crystal & case & method & remark & result \\
\hline
vacuum-separated HfO$_2$ (010) slab containing 6 cation layers and constructed from the monoclinic structure (space group P21/c) & exchange of one O for 2 F on both faces, 2 per face per 26 Å² cell & r²SCAN+rVV10 & not checked against measurements & spacing between cation layers 1 and 2 (counted from the surface, mean of both faces) 2.608 Å; spacing between cation layers 2 and 3 (counted from the surface, mean of both faces) 2.593 Å; spacing between cation layers 3 and 4 (counted from the surface, mean of both faces) 2.592 Å \\
isolated slab with 2 metal-atom layers built from bulk P42/nmc ZrO$_2$ in the (110) orientation & clean slab with symmetry constraints, indexed to a 3.6 × 3.6 × 5.2 Å bulk cell & r²SCAN+rVV10 & not checked against measurements; keeps its phase only while its symmetry is held & spacing between cation layers 1 and 2 (counted from the surface, mean of both faces) 2.631 Å \\
a free-standing (101) film of 8 cation layers cut from polar orthorhombic (Pca21) Hf0.5Zr0.5O2 & polar axis c, Hf and Zr in alternate planes, with 2 H2O taken up on each face per 37 Å² cell & r²SCAN+rVV10 & not checked against measurements; it may have no barrier to the lower form; only metastable & spacing between cation layers 1 and 2 (counted from the polarization's positive face) 1.548 Å; spacing between cation layers 2 and 3 (counted from the polarization's positive face) 1.910 Å; spacing between cation layers 3 and 4 (counted from the polarization's positive face) 1.802 Å; spacing between cation layers 4 and 5 (counted from the polarization's positive face) 1.848 Å; spacing between cation layers 5 and 6 (counted from the polarization's positive face) 1.834 Å; spacing between cation layers 6 and 7 (counted from the polarization's positive face) 1.846 Å \\